Computed values

| crystal | space group | case | method | remark | result |
|---|---|---|---|---|---|
| Sc$_3$SbTe$_2$ | P$\bar{3}$m1 | - | r²SCAN | - | room-temperature resistivity 42 uOhm cm |
| RuCuO$_4$ | Pnc2 | - | Meep, on r2SCAN | - | WGP extinction ratio at 248 nm 19.7 dB; 248 nm transmittance as a wire-grid polarizer 44 % |
| Ag5Te4 | I4/m | (001) surface | r2SCAN+rVV10 | - | electron work function 4.9 eV |
| IrFeBa$_4$O$_8$ | Cmmm | - | HSE06 | - | theoretical E$_g$^dir 1.42 eV |
| ScRbTe$_4$ | P4/nbm | - | r2SCANh | - | heat of formation -1.0 eV/atom |
| InGd$_3$N | Pm$\bar{3}$m | - | r2SCAN, with independent particles | - | k$_{film}$(193 nm) 1.80; film RI at 193 nm 1.40; thickness for OD 3 at 193 nm 61 nm |
| VRb$_2$F$_5$ | P4/mmm | - | r²SCAN | - | theoretical E$_g$^dir 1.23 eV |
| P$_4$ON$_6$ | Pnnm | - | r²SCAN | - | D$_{calc}$ 2.59 g/cc; energy above the lowest-energy combination of other phases -4 meV per atom; cohesive energy (E$_{coh}$) 4.76 eV/atom |
| Zn$_3$CaSr | Cmcm | - | phonons alone in r2SCAN, at 300 K | - | electron λ$_{mfp}$ (300 K, r2SCAN) 5.7 nm |
| Na$_4$Fe(P$_3$O$_9$)$_2$·2H$_2$O | P$\bar{1}$ | - | Boltzmann equation in r2SCAN+U | - | off-diagonal share of the phonon thermal conductivity at 300 K in an r2SCAN+U BTE calculation 39.60 %; mean fractional phonon linewidth ⟨Γ/ω⟩ at T = 300 K from r²SCAN+U 6.0 % |
| cryolite-type CuNa$_3$F$_6$ | - | - | r2SCAN+U | the magnetic order is undecided | total magnetic moment per atom 0.2 μ_B/atom |
| HgAg$_2$GeSe$_3$S | Cm | - | HSE06 | - | theoretical E$_g$^dir 0.83 eV |
| Tb3CuO6 | P-1 | element: O, hole: whole | r²SCAN | - | ΔE (1st peak − 1st inflection point) 0.4 eV |
| langasite-type SnGa$_5$La$_3$O$_{14}$ | - | - | TASK | - | theoretical difference between the minimum direct gap and the fundamental gap with the TASK functional 0.11 eV |
| IrOsSc$_2$ | Fm$\bar{3}$m | - | r²SCAN | - | room-temperature resistivity 3 uOhm cm |
| Zn$_3$Sr$_4$Ge | Amm2 | - | r²SCAN | - | average volume per atom 31 Å³ per atom |